Cr4Rh7Pt (P-1, No. 2) was studied in r2SCAN, where its plasma frequency ωp equals 3.47 eV, its rms Fermi velocity ⟨v_F²⟩^(1/2) equals 2.75 ×10⁵ m/s, its product of electrical resistivity ρ and carrier mean free path λ equals 12.5 ×10⁻¹⁶ Ω m², its lowest Drude plasma frequency equals 2.27 eV, its largest principal plasma frequency equals 4.31 eV and its resistivity–mean free path product along the best axis equals 9.18 ×10⁻¹⁶ Ω m².
Within r2SCAN+rVV10, YZnInSe3 (Pnma, No. 62) is found to have a distance to the convex hull of 59 meV/atom, an E_coh of 4.04 eV per atom and a D_calc of 5.35 g/cc.
Within r2SCAN, AgRhSe4 (P2/m, No. 10) is found to have a C44 of 34.7 GPa, a C55 of 23.0 GPa, a C66 of 39.4 GPa, a C15 of 4.3 GPa, a C25 of -15.4 GPa and a C35 of -5.2 GPa.
Within r2SCAN, Ti11Fe4Zn9 (Cmmm) is found to have a Fe local moment of 1.33 μ_B.
Within r2SCAN, Rh4CuGa3 (Pmmm, No. 47) is found to have a Rh–Ga nearest-neighbor distance of 2.53 angstrom and a Rh–Cu nearest-neighbor distance of 2.58 angstrom.
Within r2SCAN, PtCu2Ga2 (C2/m, No. 12) is found to have a worst-axis resistivity scaling figure of merit ρ0 × λ of 14.0 ×10⁻¹⁶ Ω m².
Within r2SCAN, Ca3Ni2Cu2Sb4 (P-3m1, No. 164) is found to have a plasma frequency ωp of 3.16 eV, an rms Fermi velocity ⟨v_F²⟩^(1/2) of 4.33 ×10⁵ m/s, a product of electrical resistivity ρ and carrier mean free path λ of 23.6 ×10⁻¹⁶ Ω m², a lowest Drude plasma frequency of 0.60 eV, a largest principal plasma frequency of 3.85 eV and a resistivity–mean free path product along the best axis of 16.1 ×10⁻¹⁶ Ω m².
La6Ir2SeS3 (C2/m, No. 12) was studied in r2SCAN+rVV10, where its main component Vzz of the EFG tensor at Se equals 1.84 ×10²¹ V/m² and its asymmetry parameter of the electric field gradient at Se equals 0.42.
Within r2SCAN+rVV10, RuHBr4 (C2/c, No. 15) is found to have an in-plane conduction-band effective mass of 18 m₀, a density-of-states mass of conduction electrons of 11 m₀, an effective density of states in the conduction band at 300 K of 8.8e+20 cm⁻³, an energy of the next same-spin conduction band above the lowest conduction band of 0.00 eV, a hole effective mass mh* of 6.3 m₀ and an effective hole mass in the layer plane of 4.3 m₀.
GaTh5Se4 (I4/m) was studied in r2SCAN+rVV10, where its density of states at the Fermi energy including spin-orbit interaction equals 0.58 per eV per atom.
Ni2IrZn8 (C2/m) was studied in r2SCAN, where its bare Drude plasma energy equals 5.05 eV, its lowest unscreened intraband plasma energy over electric-field directions equals 4.55 eV, its lowest plasmon energy equals 14.56 eV, its −ε′/ε″ (633 nm) equals 0.15, its solar absorptance αs (opaque) equals 38 % and its luminous transmittance of a 10 nm thick film equals 27 %.
Within r2SCAN, CeCuPH (P-3m1) is found to have a D(EF) of 0.29 per eV per atom.
Within r2SCAN+rVV10 shifted to the HSE06 gap, Sc3SeI4Cl3 (P3m1, No. 156) is found to have a calculated energy difference ΔE (absorption onset minus band gap) of 0.14 eV, a direct absorption onset at α = 10 μm⁻¹ of 3.52 eV, a direct optical absorption coefficient α at λ = 589 nm of 0.00 per μm and a limiting efficiency of a 0.5-micrometre-thick solar cell based on the direct absorption spectrum of 6.0 %.
Within r2SCAN+rVV10, (CNS3Br)(AsF6) (P-1, No. 2) is found to have a hole effective mass mh* at 2° from [100] of 4.0 m₀ and an effective hole mass 13° away from the [1−1−1] direction of 22 m₀.
Within HSE06, SrPd7Sn2P2 (C2/m, No. 12) is found to have a calculated bandgap of 0.00 eV.
Within r2SCAN, Gd-155 Mossbauer data on GdMnGe2O7 (Cmme, No. 67) is found to have a Gd IS (vs. SmPd3 source) of 0.55 mm/s, an e²qQ for Gd of 7.84 mm/s, a main component Vzz of the EFG tensor at Gd of 17.8 ×10²¹ V/m² and an asymmetry parameter of the electric field gradient at Gd of 0.57.